According to MACE-MPA-0+D3(BJ) (machine-learned potential), an arsenic-on-selenium substitution (next to 2 Pt and 1 Zr) in PtZr2HfSe8 (space group P2/m, #10) (1 in 16) has a substitution energy of 0.79 eV.
At the LDA+U level, Pb substituting for Tl in HCuTlSeO5 (space group P21/m) (1 in 4) (remark: not the ground state) shows a total magnetization of the cell of 3 μ_B and a largest single-site spin moment (m_max) of 0.639 μ_B.
According to r²SCAN, a BiRbF6(11-20) slab (space group R-3, #148) (3.9 Å film) has a specific surface energy of 0.13 J m-2.
At the r²SCAN level, a chlorine-on-oxygen substitution in ScO (space group P6_3/mmc, #194) (1 in 18) shows a cell length a of 3.138 Å, a c-axis lattice parameter of 5.402 Å, a mean distance between the dopant and its 6 nearest neighbours of 2.418 Å and an atomic volume change ΔΩ/Ω_0 of 3.174 %.